Calculated properties

Compound  Space group  Method  Result
CdSnS2  C2/m  HSEsol  calculated energy gap 0.18 eV
Sc2TeS2  Cc  r2SCAN  harmonic mean of the directional hole effective masses 0.304 m₀; frequency of the highest optical mode at Γ in the computed cell 333.6 cm⁻¹; mixing enthalpy with respect to C2/c Sc<sub>2</sub>S<sub>3</sub> and C2/c Sc<sub>2</sub>Te<sub>3</sub> 72.92 meV atom⁻¹